DFT results

Ba4SSe3 (R-3m) by DFT (PBEsol) → E_form -2.1 eV atom⁻¹